[r2SCAN, with faces that a learned potential relaxed and DFT didn't] Ta5Ga3 (I4/mcm, #140), face: (0 0 1): nanoparticle formation energy ΔEf at a size of 5 nm, using slab models relaxed only with a machine-learned interatomic potential = 0.012 eV per atom
[r2SCAN] Hf4CoGe (P4/mcc, #124): average volume per atom = 18.6 Å^3/atom